Within PBE, AlAsGaN(11-20) surface [P3m1] (film thickness 3.5 Å) is found to have an electron affinity of 3.18 eV.
Within PBE, a (100)-oriented surface of gallium aluminum phosphide (Ga₄AlP₅) [I-4] (film thickness 17.4 Å) is found to have an electron affinity of 3.45 eV.
The (001) surface of NaAsF6 [Fm-3m] (12.1 Å film) was studied in PBEsol+D3, where its electron affinity equals 4.88 eV.
A freestanding sheet of GeSb₂Se₂Te₂ [R3m] (1 monolayer) was studied in r²SCAN (remark: doubtful), where its electron affinity equals 5.31 eV.
A (11-20)-oriented surface of bismuth antimonide (BiSb) [R3m] (film thickness 11.2 Å) was studied in PBE, where its electron affinity equals 4.27 eV.
Within r²SCAN, OSc₂SeTe(11-20) surface [R3m] (film thickness 5.5 Å) is found to have an electron affinity of 3.61 eV.
A freestanding sheet of BrClN₂Ti₂ [R3m] (3-layer slab) was studied in PBE+D3(BJ) (remark: doubtful), where its electron affinity equals 5.16 eV.
Within HSE06@PBE, layered hexagonal AlN(11-20) surface [P6₃/mmc] (film thickness 9.9 Å) is found to have an electron affinity of 2.29 eV. Measurements on AlN (phase not stated) find an electron affinity of 1.9 eV (clean surface, approximate).